Simulation summary

transport of a substitutional Ag atom with an accompanying vacancy on the Ru sublattice along the Σ3 (112)[11̄0] symmetric tilt grain boundary of CsCl-prototype RuAl | r²SCAN (remark: not checked against measurements) | defect segregation energy, E_seg, from the RuAl bulk to the boundary (negative for attraction) -0.66 eV
reaction Ni(iPr-amd)2* + H* → Ni(iPr-amd)* + HiPr-amd* on Ni/Si-terminated NiSi(111), HiPr-amd: N,N'-diisopropylacetamidine, iPr-amd: N,N'-diisopropylacetamidinate | harmonic transition-state theory on rev-vdW-DF2 (remark: this method missed its lab check on barriers; the surface itself rearranges) | log10 of the site-normalized forward rate constant in s⁻¹ at unit coverages, 200 °C 3.0 | log10 of the site-normalized forward rate constant in s⁻¹ at unit coverages, 300 °C 4.9 | log10 of the site-normalized forward rate constant in s⁻¹ at unit coverages, 400 °C 6.3 | log10 k_b (s⁻¹ per site, unit coverages) at 300 °C -14.0
Co (space group P63/mmc), cleavage on the (10-11) plane, cut between atomic planes 1.56 Å apart | r²SCAN+rVV10 on rescaled PBEsol geometries (remark: not checked against measurements) | relaxed work of separation W_sep in the 1×1 surface cell (both surfaces combined) 5.75 J/m^2 | rigid W_sep (both faces together, unrelaxed) 5.78 J/m^2 | peak tensile stress in unrelaxed cleavage, approximated by the stress at PBEsol's peak-stress opening 34.4 GPa
pristine Ni(111), ordered monolayer of the alcohol C4H10O (R-OH → RO* + ½ H2, R = butyl), areal density 3.85 nm⁻², 1-molecule supercell | r²SCAN+rVV10 on rev-vdW-DF2 geometries (remark: this kind of calculation missed its lab check; such changes were mostly too negative) | work function shift ΔΦ on coating -1.45 eV
orthorhombic platinum monosilicide (PtSi) (space group Pnma), brittle cleavage parallel to the (100) crystallographic plane, isostructural with MnP, b axis shortest and c longest, split between layers 0.81 Å apart to give two silicon-terminated surfaces | r²SCAN+rVV10 on r²SCAN geometries (remark: not checked against measurements; in r2SCAN the structure is unstable, or nearly so, even before it's strained; another cut of this plane is weaker) | peak cohesive stress in unrelaxed cleavage, approximated by the stress at r2SCAN's peak-stress opening 28.7 GPa
Ta2N (space group P-31m), Fe migration by the vacancy mechanism, on Ta's site, paired with a vacancy of Ta | RPBE on r²SCAN geometries (remark: the same calculation in r2SCAN missed its lab check) | activation energy of diffusion at a fixed vacancy concentration 2.73 eV
gallium monophosphide (GaP), interstitial As (Asᵢ) diffusion, path: the lowest for long-range travel, charge +1 | r²SCAN (remark: a rival form or path lies close; it may have changed its form; not checked against measurements) | minimum hopping barrier among orientations at ε_biaxial = -2% in the (001) plane 1.147 eV | minimum hopping barrier among orientations at ε = -1% under uniaxial stress σ ∥ [110] 0.967 eV
m-hafnium(IV) oxide, Ta(Hf)-Lu(Hf), charge +1, spin 1/2, about C1 symmetry, nucleus: O with 3 Hf at 2.03 to 2.16 Å, 2.74 Å from the atom with the most spin | r²SCAN on HSE06 geometries (remark: in a test radical the isotropic part was over 25% off the all-electron value) | ¹⁷O isotropic hyperfine coupling constant -13.8 MHz | anisotropic part b of the ¹⁷O hyperfine interaction (A∥ = a_iso + 2b) -13.6 MHz
reactant complex of the gas-phase ligand exchange Mo((CH3)3CN)2Cl2 + Al(CH3)3 → Mo((CH3)3CN)2(CH3)Cl + Al(CH3)2Cl, S = 0 | ωB97X-D3(BJ) | d(Mo–Cl) for the bond broken by the reaction 2.33 angstrom | Mayer bond order of the Mo–Cl bond broken in the reaction 1.06 | d(Al–C) for the bond broken by the reaction 2.08 angstrom | Mayer bond order of the Al–C bond broken in the reaction 0.64 | r(Mo–C) for the bond made in the reaction 2.46 angstrom | Mayer bond order of the Mo–C bond formed in the reaction 0.49
O vacancy in amorphous In–Ti–O with a cation ratio In:Ti of 5:1, E_F = E_CBM, μ = ½E(O₂) | HSE (remark: a learned potential made the glass; not checked against measurements; single trapped electrons weren't searched, and may be lower in hybrids) | standard deviation of the formation energy over sites, charge state +2 0.49 eV
amorphous In-Ga oxide (In:Ga = 1:2), In atom (bonded to 6 O at 2.14 to 2.23 Å), defect-free, quenched sample 5 | r²SCAN (remark: such values missed their lab check, which had only other elements; a learned potential made the glass) | ¹¹⁵In nuclear quadrupole coupling constant (C_Q) -142 MHz | EFG asymmetry parameter η 0.13
second activated complex formed as HF splits the titanium–oxygen bond of TiF₃-OTi(OH)₃ (a cluster mimicking TiO₂) in aqueous solution, 3 further explicit waters, etchant at 1 mol/L, a path on which the metal first binds the new group; at this point: H transfer | ωB97M-V/SMD//B3LYP-D4 | Wiberg bond order between the central Ti and the leaving O 0.46 | partial charge on the central Ti from IAO population analysis 1.64 e | q_IAO(leaving O) -0.77 e
C dangling bond back-bonded to three Si atoms near the interface of SiO₂ on the polar (0001) and (000-1) faces of 4H-SiC, 0.8 Å into the 4H-SiC from interface 2, the C face, (000-1), of 4H-SiC against SiO2, total charge 0, reaction: C• + H2S → C-SH + H | r²SCAN (remark: one path at one site in one model; the bonds that change differ from those named; the end is hardly a minimum; not checked against measurements) | activation energy of the reverse reaction 0.00 eV | E_FS − E_IS 2.32 eV
planar-constrained layered-hexagonal Al₀.₇₅Sc₀.₂₅N:As (As on 2.08% of anion sites), fully relaxed, single Al₃₆Sc₁₂N₄₇As SQS | r²SCAN+rVV10 (remark: not checked against measurements) | a 3.404 angstrom | lattice parameter c 4.315 angstrom
an O vacancy near the interface of HfO2 on In-terminated InP(001), 3.3 Å into the amorphous HfO2 from interface 1, the upper cation-terminated (001) face of InP against HfO2, at a site bonded to 4 Hf | HSE (remark: one site in one model; one charge is only metastable; not converged with the cell's size; a lower structure may be missing; this method missed its lab check; includes rebonding) | ΔQ (+2/0) 32.0 amu^½ Å
N replacing O, plus added F, near the interface of an amorphous Al₂O₃ layer on amorphous InGaZnO₄, z = 6.5 Å into amorphous InGaZnO₄, with z = 0 at interface 1 | HSE (remark: one site in one model; a metastable level; the glass itself may hold the carrier; includes a wider rearrangement of the stack; its depth differs with its charge; this method missed its lab check) | thermodynamic charge-state transition energy (+1/0) measured from the valence band top of amorphous InGaZnO₄ 2.57 eV
gaseous InMe2(nPr), name: dimethyl(propyl)indium | binary-encounter-Bethe (BEB) theory on Hartree-Fock orbitals with an ωB97M-V threshold (remark: this method missed its lab check) | peak total electron-impact ionisation cross-section 18.5 Å²
CH3CHCH adsorbed on Al/Cu-terminated η2-CuAl(001) (axes b < c < a) | rev-vdW-DF2 | net atoms-in-molecules (AIM) charge of the adsorbate -0.90 e | ΔΦ_ads at an area of 1.23 nm² per adsorbate -0.25 eV | largest harmonic frequency of the adsorbed species 3013 cm⁻¹
Al₂O₃ on (0001)-oriented GaN, N atom (bonded to 4 Ga at 1.94 to 2.06 Å; 2.3 Å from the defect's centre; 1.4 Å into the GaN from the interface at the Ga face (0001) of GaN) at interstitial H (charge -1; 2.7 Å into the GaN from the interface at the Ga face (0001) of GaN) in a stack | r²SCAN ΔSCF on HSE06 geometries (remark: atoms' shifts narrowly missed their lab check; one small model of the interface; the glass has partly ordered) | N 1s XPS chemical shift relative to the average binding energy inside defect-free GaN -0.48 eV
amorphous indium gallium zinc oxide with an atomic ratio of In:Ga:Zn = 1:1:2, O atom (neighbours Ga at 1.90 Å (which has 4 O), Ga at 1.90 Å (4 O), Ga at 2.04 Å (4 O); 2.67 Å from the defect) at an O vacancy with one H 3.1 Å away (charge -1; as H on metal; the missing O was bonded to 2 Ga and 1 Zn; the metals nearest to the vacant site are In at 1.8 Å, Zn at 2.1 Å, Ga at 2.7 Å, In at 3.0 Å and Ga at 3.1 Å) | HSE06 ΔSCF on r²SCAN geometries (remark: not checked against measurements; a learned potential made the glass; it may ionize in a larger cell; metals trap two of the electrons, and in HSE06 such forms are almost never as stable as charge +1; without the cell's charged background, about 0.2 eV higher per unit of positive charge) | O 1s chemical shift in binding energy, referenced to the average of all O sites in the defect-free film 0.41 eV
Pt(111) clean surface, reaction NMe2* + H* → HNMe2 (ligand's removal by adsorbed hydrogen; following HNMe2 → NMe2* + H*), surface cell area 1.07 nm² | r²SCAN+rVV10 (remark: not checked against measurements; its electronic state is in doubt) | activation barrier 0.62 eV | backward barrier from the adsorbed products 1.27 eV | overall reaction barrier, maximum energy rise from any state to a subsequent state, including product desorption 1.70 eV
interstitial H near the interface of Al2O3 on 4H-SiC(0001), 4.6 Å into the amorphous Al2O3 from interface 2, the C face, (000-1), of 4H-SiC against Al2O3, bonded to 1 O at charge +1, bonded to 1 O at charge -1 | HSE (remark: one site in one model; includes a wider rearrangement of the stack; involves a charge that breaks a bond of the interface's own; the H stays a proton, with its electrons on the stack's own atoms; not converged with the cell's size; its depth differs with its charge; this method missed its lab check) | position of the +1/-1 charge transition level relative to the valence-band maximum of 4H-SiC 0.66 eV | depth of the +1/-1 charge transition level below the conduction band edge of 4H-SiC 2.48 eV | thermodynamic charge-state transition energy (+1/-1) measured from the valence band top of amorphous Al₂O₃ 2.69 eV | trap depth below the conduction band of amorphous Al₂O₃, +1/-1 transition 2.75 eV
the first transition state in the aqueous cleavage of the Si-H bond of Si(OH)-H on an edge of a ten-atom cage cut from silicon and capped with H, as on a (100) face (a cluster model of silicon) by HF with H3O⁺, 3 further explicit waters, etchant at 1 mol/L, its parts already together, associative path; at this point: Si-F forms and H transfer | ωB97M-V/SMD//B3LYP-D4 | Wiberg bond order between the central Si and the leaving H 0.93 | partial charge on the central Si from IAO population analysis 0.65 e | q_IAO(leaving H) -0.12 e | Wiberg bond index (WBI) for the incipient Si–F bond 0.17
bare Ru(0001), ordered monolayer of the alcohol C10H5F17O (R-OH → RO* + ½ H2, R = 1H,1H,2H,2H-perfluorodecyl), 3.17 molecules per nm², 2 per cell | optB88-vdW on rev-vdW-DF2 geometries (remark: this kind of calculation missed its lab check; such changes were mostly too negative; noisy by about 0.05 eV) | work function shift ΔΦ on coating 0.07 eV
interstitial H near the interface of pseudomorphic Ge on Si(001), 0.0 Å into the Si from interface 1, bonded to 1 Ge + 1 Si at charge +1, bonded to 1 Si at charge -1 | HSE (remark: one site in one model; this method missed its lab check) | effective electron correlation energy, U_eff, of the defect in charge state 0 -0.46 eV
amorphous-phase Ga₂O₃, Ga atom (bonded to 4 O at 1.84 to 1.89 Å) (the lower in coupling of 2 such), no defects, quench #7 | HSE06 on r²SCAN geometries (remark: such values missed their lab check; a learned potential made the glass) | ⁷¹Ga quadrupole coupling C_Q (eQV_zz/h) -5.5 MHz
trigonal trisilicon tetranitride (Si₃N₄) (space group P31c), α-Si₃N₄ structure type, shear on the (0001) plane along [112̄0], all other stress components relaxed | r²SCAN (remark: the indices depend on the axes' setting, which may be turned 180° about c from the usual one; on a coarse k-mesh that may miss the band edges) | band gap at the r2SCAN maximum stress 1.75 eV
fluorinated wurtzite ZnO(101̄0) (F coverage 11.9 nm⁻²), C atom (bonded to H and 2 C) of intact adsorbed acetylacetone (enol), surface coverage 0.75 nm⁻² | PBEsol ΔSCF on r²SCAN+rVV10 geometries (remark: its lab check passed, but had no case like this; the surface is metastable, as it has a lower form; at best metastable, as a reacted form is lower; a bond of the surface opens) | C 1s core-level binding energy (CLBE, from the surface's pre-adsorption vacuum level, aligned to one measured peak) 291.16 eV
rutile SnO2 (space group P42/mnm), vanadium (V, which isn't a vacancy) on Sn's site, net spin 0 μB at charge +1 and 1 μB at charge 0 | HSE | (1+/0) level relative to the valence band maximum 1.11 eV | donor ionization energy (1+/0) 1.75 eV
PtAl2 (space group Fm-3m), In on Pt's site | optB86b-vdW on r²SCAN geometries (remark: not checked against measurements) | solution energy of In relative to bulk In and bulk Pt 3.13 eV
single gallium adatom supported on monolayer PtS₂ in the 1T phase | r²SCAN+rVV10 (remark: may depend on the cell and k-mesh) | nearest-neighbor S distance at the saddle point of the minimum-barrier hop 2.63 angstrom | transition-state height above the clean surface's topmost atom, for the lowest-barrier hop 2.03 angstrom | Bader charge at the saddle point of the lowest-barrier hop 0.61 e | absolute Hirshfeld spin moment of the adatom at the saddle point of the easiest hop 0.07 Bohr magnetons
bilayer of α-In2Se3-type Ga2Te3 (fourfold side down) on α-In2Se3-type Ga2Te3 (fourfold side up) in AcBbA AbBcA stacking, stacking sequence read from the bottom up, capital letters denote anions | LDA (remark: not checked against measurements; rough, as the gap is nearly or fully closed; a layer's own planes slip at some shifts, so it may keep its form only by symmetry) | stacking energy relative to AcBbA BcCaB 89.67 meV per unit cell | spacing of the atomic planes bounding the van der Waals gap 4.165 angstrom